* Cr2Al (P-3m1), 120° spiral spin structure: WC magnetic moment 0.0 Bohr magnetons per atom
* Hf3B2N (P-3m1), +1.2% strain applied along the [0001] axis: PBEsol average volume per atom 13 Å3/atom
* Hg4ZnSeTe4 (I-4m2): r²SCAN a 4.529 Å, lattice parameter c 32.07 Å, mass per unit volume 7.356 g/cm³, average nearest-neighbor distance 2.748 Å, shortest Te nearest-neighbour distance 2.680 Å, longest center-to-vertex distance in the Te coordination polyhedron 2.838 Å
* Sn3Ge3Cl16 (P1), +3% strain applied along the [100] axis: rVV10 (remark: doubtful) effective mass of electrons 2.89 m₀
* Cu2GaInO4 (P-3m1): PBEsol effective mass of electrons 0.46 m₀
* BiInTe3 (R3m): PBEsol electronic DOS in a window of about ±0.2 eV centered on the Fermi energy 0.585 states/eV per atom
* C18H8N4O2 (C2/m), -1% strain applied along the [100] axis: r²SCAN+D3(BJ) (remark: doubtful) orientationally averaged effective hole mass (harmonic average) 1.921 m₀
* FePt2Zn (Pmmm), spin-parallel state: HISS electronic DOS in a window of about ±0.4 eV centered on the Fermi energy 0.208 states/eV per atom, electron spin polarization in an energy window around E_F -8.23 %, largest single-site spin moment (m_max) 3.465 μB
* VMoS2Te2 (R3m): rev-vdW-DF2 formation energy -0.6 eV/atom
* UCu2P2O10 (C2/m): r²SCAN bulk modulus B_0 87 GPa
* BaZrSe3 (I4/mcm): RS-DDH computed direct gap E_g,dir 1.203 eV
* KYHfTiO6 (F-43m): mBJ orientationally averaged effective hole mass (harmonic average) 1.367 m₀
* Ga6N4PAs (P3m1): N12 bulk modulus B_0 123 GPa
* Ru2IrO6 (P-3m1), +0.8% (0001) biaxial strain: HSE06 computed band gap E_g 0.0 eV
* Pb5SnZnSe7 (R3m): PET-OMAD-S (machine-learned potential) average volume per atom 27 Å3/atom
* SnPt2STe4Se (Cm), applied [001]–[010] shear of +4.5%: HISS computed band gap E_g 0.0 eV
* SiSbTe3 (Cm), Cm ordering, 63% unlike pairs: vdW-DF-cx (remark: doubtful: it includes the strain energy of another functional's geometry) relative energy vs. the Cm ordering with 33% heteroatomic pairs -4.543 meV atom⁻¹
* Sn4SSe2Te (P4/mmm): r²SCAN (remark: without LO-TO splitting) maximum zone-center phonon frequency (no LO-TO splitting) 164 1/cm
* Ca7Sb3O2 (I4/mmm): HSE06 formation energy -1.7 eV/atom
* CF4 (C2/c): LDA computed direct gap E_g,dir 9.637 eV
* urea phase IV (CH4N2O): r²SCAN+D3(BJ) (remark: without LO-TO splitting) maximum zone-center phonon frequency (no LO-TO splitting) 3613 1/cm
* C10H10F6ClN2P (C2/m), +3% shear strain between [100] and [010]: r²SCAN+rVV10 (remark: doubtful) effective mass of electrons 3.29 m₀
* KAlSe2 (I4/mcm), -2.4% biaxial strain in the (001) plane: HSE06 computed band gap E_g 4.0 eV
* HfW2Sn (P21/m): PBEsol average volume per atom 18 Å3/atom
* K3ClBr2 (P-3m1): HSE06 bulk modulus B_0 15 GPa
* Mg2Hg2Se3Te (R3m): PET-OMat-S (machine-learned potential) bulk modulus B_0 40 GPa
* Nb3Ni4 (I4/mmm): r²SCAN a 3.155 Å, lattice parameter c 19.37 Å, mass per unit volume 8.846 g/cm³, average nearest-neighbor distance 2.582 Å, shortest Nb nearest-neighbour distance 2.579 Å, longest center-to-vertex distance in the Nb coordination polyhedron 3.155 Å
* Lu3SnC (Pm-3m): PBEsol average volume per atom 21 Å3/atom
* MgInB4 (P6/mmm): r²SCAN+D3(BJ) (remark: doubtful: it includes the strain energy of another functional's geometry) formation energy 0.2 eV/atom
* Ga7N3As3Sb (Imm2), +2% strain along the [100] axis, no transverse cell relaxation: r²SCAN strain-induced change in total energy 3.931 meV atom⁻¹, uniaxial stress (tension positive) 3.015 GPa
* Sc5MnPd4 (P4/mmm), alternating spin-up and spin-down (110) planes: r²SCAN average volume per atom 18 Å3/atom
* Mg3La4Ge (P4/mmm): r²SCAN a 3.991 Å, lattice parameter c 15.12 Å, mass per unit volume 4.834 g/cm³, average nearest-neighbor distance 3.306 Å, shortest Mg nearest-neighbour distance 3.418 Å, longest center-to-vertex distance in the Mg coordination polyhedron 3.991 Å